{"compound": "CaMgSi2O6 glass", "system": "one Ar atom, at one cell's bottleneck, in a ring of 1 Ca, 2 Mg, 3 Si and 6 O atoms, centred 1.12 Å from the nearest atom of the undisturbed glass, closest contact Ar to O 2.60 Å", "method": "PBE0-D3(BJ) on r2SCAN+rVV10 geometries", "remark": "not checked against measurements; a learned potential made the glass; bonds of the glass change", "barrier to permeation (highest point of the easiest path through the glass, relative to the free gas) [eV]": 2.10, "barrier to diffusion (highest point of the easiest path through the glass, relative to the lowest site) [eV]": 1.34}
{"compound": "H-covered Si0.5Ge0.5(100) surface (2×1, 1 H on each dimer atom)", "system": "etch step (*Ge)2GeH2 → the surface without it + GeH2(g) (GeH2 leaving; once the site has reacted with 1 H2), lateral cell size: 1.22 nm²", "method": "HSE06-D3(BJ)//r2SCAN+rVV10 with a ωB97M-V cluster correction", "remark": "r2SCAN+rVV10 missed its lab check on barriers; no saddle was found; one random arrangement of the alloy", "activation barrier [eV]": 4.15}
{"compound": "uncovered, distorted (100) face of TaN in its cubic phase", "system": "C atom (bonded to H and 2 C; one of 4 alike) of intact adsorbed benzotriazole, at a coverage of 0.65/nm²", "method": "r2SCAN+rVV10", "remark": "the thin slab distorts; the surface is metastable, as it has a lower form", "bond length C-H [Å]": 1.08, "bond length C-C [Å]": 1.39, "height above the adsorbate-free surface's top heavy atom [Å]": 3.2}
{"compound": "bixbyite In2O3", "space_group": "Ia-3", "system": "Ru on In's site, charge +1, spin 1, on the In site with 6 O at a mean 2.18 Å, about Ci symmetry, nucleus: In with 6 O at 2.11 to 2.22 Å, 3.83 Å from the atom with the most spin, mean of 2 alike", "method": "HSE06 hybrid DFT", "remark": "the isotropic part lacks core polarization", "principal ¹¹⁵In hyperfine value (smallest in size) [MHz]": 13.0, "principal ¹¹⁵In hyperfine value (middle in size) [MHz]": 13.2, "principal ¹¹⁵In hyperfine value (largest in size) [MHz]": 16.8}
{"compound": "ZB gallium(III) arsenide", "system": "nitrogen–selenium defect pair (N_As–Se_As), charge +1, atom: Se with 4 Ga at 2.54 to 2.65 Å, part of the defect", "method": "HSE06 ΔSCF on r2SCAN geometries", "remark": "such values missed their lab check, which had only other elements; one k-point can split like atoms by about 0.3 eV", "core-level Se 3d binding-energy shift (relative to Se on As's site at charge +1) [eV]": -0.10}
{"compound": "wurtzite GaN", "space_group": "P63mc", "system": "B on Ga's site next to interstitial F, charge -1, C3v symmetry, local vibrational mode: the 5th highest of 7, 2-fold degenerate", "method": "r2SCAN meta-GGA", "remark": "may lie within the host's longitudinal optical band", "share of the mode's kinetic energy (on the defect's B)": 0.39, "share of the mode's kinetic energy (on an N 1.62 Å from the defect's B)": 0.08, "share of the mode's kinetic energy (on an N 1.63 Å from the defect's B, the higher in share of 2 such)": 0.07, "share of the mode's kinetic energy (on an N 1.63 Å from the defect's B, the lower in share of 2 such)": 0.07}
{"compound": "interstitial O atom close to the interface between SiO2 and 4H-SiC(11-20)", "system": "1.1 Å into the 4H-SiC from interface 2, bonded to 2 Si at charge 0, bonded to 2 Si at charge -2", "method": "HISS", "remark": "one site in one model; its rebonding leaves an atom further out short of a bond; not converged with the cell's size; its depth differs with its charge; the same calculation in HSE06 missed its lab check", "transition level above valence band of 4H-SiC (-1/-2) [eV]": 2.73}
{"compound": "monolayer of MoS2, then modified (S replaced by 2 O: 5.7 per nm²)", "system": "recoil ejection of SO2 from the surface, kick along the outward normal to the group SO2 as a whole, which has 2 S-O bonds to the surface and whose S lies 0.71 Å below the highest atom, 1.40 nm² cell at 0 K", "method": "r2SCAN molecular dynamics", "remark": "not checked against measurements", "outward kinetic energy left to the SO3 once it has escaped (estimated after a recoil of 1.747 eV) [eV]": 0.07, "outward kinetic energy left to the SO3 once it has escaped (estimated after a recoil of 2.164 eV) [eV]": 0.02, "outward kinetic energy left to the SO3 once it has escaped (estimated after a recoil of 2.409 eV) [eV]": 0.05, "outward kinetic energy left to the SO3 once it has escaped (estimated after a recoil of 2.542 eV) [eV]": 0.12, "outward kinetic energy left to the SO3 once it has escaped (estimated after a recoil of 2.682 eV) [eV]": 0.19, "outward kinetic energy left to the SO3 once it has escaped (estimated after a recoil of 3.553 eV) [eV]": 0.86}
{"compound": "rearranged form of amorphous Al2O3 with F", "system": "one impact of a neutral 35 eV Ar atom, incident along the normal, on a line that passes 1.32 Å from F 0.7 Å above the top and 1.45 Å from Al 0.5 Å below the top, slab at 0 K", "method": "r2SCAN molecular dynamics", "remark": "one trajectory, not a mean; a learned potential made the glass", "kinetic energy of the atoms that stay (at the run's end, after 232 fs) [eV]": 11.32, "gain in potential energy (at the run's end, after 232 fs) [eV]": 11.97, "energy carried off by the damping that stands for the surrounding solid (at the run's end, after 232 fs) [eV]": 8.84}
{"compound": "amorphous Ga-Zn oxide (Ga:Zn = 5:1)", "system": "O atom (bonded to 3 Ga; 3.00 Å from the defect) at an O vacancy (charge +2; the missing O was bonded to 3 Ga; nearest metals Ga at 1.5 Å, Ga at 2.0 Å, Ga at 2.8 Å, Ga at 3.0 Å and Ga at 3.4 Å)", "method": "HSE06 on r2SCAN geometries", "remark": "such values missed their lab check; a learned potential made the glass", "quadrupole coupling C_Q of ¹⁷O [MHz]": 6.38}
{"compound": "Ir(acac)(CO)2 adsorbed on Ir(111) precovered with 15.5 Zn per nm²", "system": "1.61 nm² cell, acac: acetylacetonate", "method": "rev-vdW-DF2", "remark": "this method missed its lab check on clean surfaces; it binds differently on the clean surface", "change in adsorption energy from the clean surface (positive if weaker) [eV]": 2.12}
{"compound": "a shorted capacitor of wurtzite Al0.86B0.14N (0001) between Mo(111) electrodes", "system": "8 cation planes thick, ordered alloy with zigzag chains of the rarer cation, bcc Mo strained to fit the film, abrupt single-domain model", "method": "RPBE on r2SCAN+rVV10 geometries", "remark": "not checked against measurements", "out-of-plane electric field in the film (negative if it opposes the polarization) [MV/cm]": -4.2}
{"compound": "SiH3SiHSiH3 adsorbed on the Cl-precovered (6.9 nm⁻²), Ni/Si-terminated NiSi(111) surface", "system": "periodic surface cell of 1.16 square nanometres", "method": "optB88-vdW//rev-vdW-DF2", "remark": "the same calculation in rev-vdW-DF2 missed its lab check on clean surfaces", "formation energy (against SiH4(g) and H2(g)) [eV]": -0.43, "change in adsorption energy from the clean surface (positive if weaker) [eV]": 0.77}
{"compound": "NiSi2 (nickel disilicide)", "space_group": "Fm-3m", "system": "interstitial copper diffusion", "method": "r2SCAN meta-GGA", "remark": "not checked against measurements", "migration barrier (in all three dimensions) [eV]": 1.34, "solution energy at the highest saddle (against bulk Cu) [eV]": 3.78}
{"compound": "Ti-N cleavage by aqueous H2PO4⁻ etchant on surface-oxidized Ti nitride (surface cluster model Ti(OH)3-NHTi(OH)3)", "system": "3 addl. explicit H2O, 1 M etchant, alt. path (not lowest found), ligand association at the metal first", "method": "LC-ωPBE-D3(BJ)/SMD//B3LYP-D4", "remark": "this method missed its lab check; the metal has fewer neighbors than in many solids, so may react far more easily than its film; the metal may hold too few waters; ωB97M-V's barriers on metals are below measured ones; forms with a further bridge, which can be much lower, were left out", "Gibbs energy barrier at 25 °C (largest rise from the reactants or any minimum reached first) [kJ/mol]": 51.0}
{"compound": "β-Ga2O3", "space_group": "C2/m", "system": "N on O's site next to Zn on Ga's site, charge +2, spin 1, on the Ga site with 4 O at a mean 1.84 Å and the O site with 3 Ga at a mean 1.91 Å, about C1 symmetry, nucleus: Ga with 4 O at 1.78 to 2.05 Å, 2.77 Å from the atom with the most spin", "method": "DD-PBE0 on HSE06 geometries", "remark": "the ground state is unsure", "quadrupole coupling eQVzz/h of ⁶⁹Ga [MHz]": 71.2, "net spin on the atom (in its Voronoi cell) [electrons]": 0.018}